Computed values

At the r2SCAN level, Ba2VSe4 (P2_1/m) (remark: the magnetic order is undecided) shows a largest atomic magnetic moment of 0.97 Bohr magnetons and a magnetization of 0.05 T.
According to r2SCAN, Sc6Ga2N (Fm-3m) (remark: the magnetic order is undecided) has a largest atomic magnetic moment of 0.08 Bohr magnetons, a magnetization of 0.08 T, an absolute DOS spin polarization at E_F of 4 % and an E(lowest non-FM order) − E(FM) of 1 meV per magnetic atom.
At the r2SCAN level, TiCoGe (P-62m) shows a largest atomic magnetic moment of 1.18 Bohr magnetons, a magnetization of 0.00 T, an absolute DOS spin polarization at E_F of 0.00 % and an E(lowest non-FM order) − E(FM) of -41 meV per magnetic atom.
At the r2SCAN+U level, Sr7Cu8MnO16 (I-4m2) (remark: the magnetic order is undecided) shows a largest atomic magnetic moment of 4.40 Bohr magnetons, a magnetization of 0.14 T and an E(lowest non-FM order) − E(FM) of 1 meV per magnetic atom.
At the r2SCAN level, NbFeB (P-62m) shows a largest atomic magnetic moment of 1.82 Bohr magnetons, a magnetization of 0.13 T, an absolute DOS spin polarization at E_F of 28 % and an E(lowest non-FM order) − E(FM) of -128 meV per magnetic atom.
According to PBE0, FeGa8Si7O28 (P1) (remark: the magnetic order is undecided) has a largest atomic magnetic moment of 3.04 Bohr magnetons and a magnetization of 0.09 T.
According to r2SCAN, Sc (Fm-3m) has a largest atomic magnetic moment of 0.64 Bohr magnetons, a magnetization of 0.42 T, an absolute DOS spin polarization at E_F of 42 % and an E(lowest non-FM order) − E(FM) of 7.7 meV per magnetic atom.
At the r2SCAN+rVV10 level, LaCrOS2 (Pnma) shows a largest atomic magnetic moment of 2.41 Bohr magnetons, a magnetization of 0.40 T and an E(lowest non-FM order) − E(FM) of 1 meV per magnetic atom.
According to r2SCANh, Ag7Cd4CrSi4S16 (P1) has a largest atomic magnetic moment of 3.87 Bohr magnetons and a magnetization of 0.08 T.
According to r2SCAN+U, FeCr(PO4)2 (P21/m) has a largest atomic magnetic moment of 3.96 Bohr magnetons, a magnetization of 0.00 T and an E(lowest non-FM order) − E(FM) of -35 meV per magnetic atom.
According to r2SCAN, Ni7Pt3 (Pmm2) has a largest atomic magnetic moment of 0.93 Bohr magnetons, a magnetization of 0.63 T, an absolute DOS spin polarization at E_F of 66 % and an E(lowest non-FM order) − E(FM) of 5 meV per magnetic atom.
At the r2SCAN+rVV10 level, Sc7Cu2Te2 (Imm2) (remark: the magnetic order is undecided) shows a largest atomic magnetic moment of 0.18 Bohr magnetons, a magnetization of 0.09 T, an absolute DOS spin polarization at E_F of 18 % and an E(lowest non-FM order) − E(FM) of 1 meV per magnetic atom.